Simulation summary

near-surface H diffusion into the Si-terminated TaSi₂(101̄2) slab, most weakly bound H of a 9.8 atoms/nm² adlayer (10 per cell), others left on the surface, from its most stable surface site to the most stable site up to 2.15 Å deep, no tunneling
functional: BEEF-vdW + harmonic transition-state theory on rescaled rev-vdW-DF2 geometries and vibrations
remark: not checked against measurements; metastable, as a structure with another adatom moved lies lower
log₁₀ k (T = 200 °C, k in s⁻¹): 0.2
log₁₀ k (T = 300 °C, k in s⁻¹): 2.5
log₁₀ k (T = 400 °C, k in s⁻¹): 4.1

B out-diffusion at Al-terminated NiAl(100), B_sub → B_ads at 1.5 atoms nm⁻², minimum-energy sites, subsurface site taken within the first 2.15 Å
functional: rev-vdW-DF2 + harmonic transition-state theory
remark: not checked against measurements; a host atom moved far off its site; metastable, as a structure with a displaced host atom lies lower; the saddle leads to a state with a displaced host atom
log₁₀ k (T = 200 °C, k in s⁻¹): 9.2
log₁₀ k (T = 300 °C, k in s⁻¹): 9.9
log₁₀ k (T = 400 °C, k in s⁻¹): 10.3

indiffusion of atomic fluorine at the aluminum/iridium-terminated IrAl(110) surface, F overlayer of areal density 5.9 nm⁻² (3 atoms per cell), most weakly held atom penetrating from its optimal site on the surface to its optimal site no more than 2.15 Å beneath it, remainder left adsorbed
functional: BEEF-vdW + harmonic transition-state theory on rescaled rev-vdW-DF2 geometries and vibrations
remark: not checked against measurements; a whole plane shifted sideways, so it may depend on the slab's size; the saddle leads to a state with another adatom moved
log₁₀ k (T = 200 °C, k in s⁻¹): -43.1
log₁₀ k (T = 300 °C, k in s⁻¹): -33.5
log₁₀ k (T = 400 °C, k in s⁻¹): -26.9

inward diffusion of P at the Si-terminated tetragonal WSi2(112) surface, 1.2 P atoms/nm², from its most stable site on the surface to that up to 2.15 Å deep
functional: RPBE + harmonic transition-state theory on rescaled rev-vdW-DF2 geometries and vibrations
remark: not checked against measurements; rough, as the saddle is mainly a motion of other atoms; the saddle leads to a state with a displaced host atom
log₁₀ k (T = 200 °C, k in s⁻¹): -37.4
log₁₀ k (T = 300 °C, k in s⁻¹): -28.7
log₁₀ k (T = 400 °C, k in s⁻¹): -22.5

outward diffusion of N at the Si/Ti-terminated TiSi(210) surface, axes b < c < a, 1.0 N atoms/nm², from its most stable site 2.15 to 4.3 Å deep to that up to 2.15 Å deep
functional: rev-vdW-DF2 + harmonic transition-state theory
remark: not checked against measurements
log₁₀ k (T = 200 °C, k in s⁻¹): 4.1
log₁₀ k (T = 300 °C, k in s⁻¹): 5.6
log₁₀ k (T = 400 °C, k in s⁻¹): 6.6

outward hydrogen transport at the (0001)-oriented titanium surface, 1.9 H/nm², most stable site at depth 2.15–4.3 Å → most stable subsurface site at depth ≤ 2.15 Å, no tunneling correction
functional: BEEF-vdW + harmonic transition-state theory on rescaled rev-vdW-DF2 geometries and vibrations
remark: the same calculation in rev-vdW-DF2 missed its lab check; magnetic, but relaxed without spin
log₁₀ k (T = 200 °C, k in s⁻¹): 7.5
log₁₀ k (T = 300 °C, k in s⁻¹): 8.5
log₁₀ k (T = 400 °C, k in s⁻¹): 9.2

amorphous HfO2, reaction Hf-O + H2S → Hf-SH + H-O of one molecule with one Hf-O bond, at one 2.08 Å bond picked for a low transition state and for a low product, with the attacked Hf bonded to 6 O, and the leaving O to 3 Hf at angles of 106° and 147° to the bond
functional: transition-state theory on r2SCAN+rVV10
remark: not checked against measurements; a learned potential made the glass; other bonds change too; may be several orders of magnitude too high; the search is unsure in glasses with a metal; the highest of 2 saddles; the attacked bond doesn't fully break; a higher saddle may lie on the way; no tunnelling or back reaction
lg k at 25 °C (rate constant k in s⁻¹, reactant molecule already beside the bond): -9.0
decadic logarithm of the rate in s⁻¹, normalised per bond, with the dissolved molecules in equilibrium with 1 bar of gas at 25 °C: -24.8

inward diffusion of N at the Al/Rh-terminated RhAl(110) surface, 1.3 N atoms/nm², from its most stable site on the surface to that up to 2.15 Å deep
functional: BEEF-vdW + harmonic transition-state theory on rescaled rev-vdW-DF2 geometries and vibrations
remark: not checked against measurements
log₁₀ k (T = 200 °C, k in s⁻¹): -7.6
log₁₀ k (T = 300 °C, k in s⁻¹): -4.1
log₁₀ k (T = 400 °C, k in s⁻¹): -1.6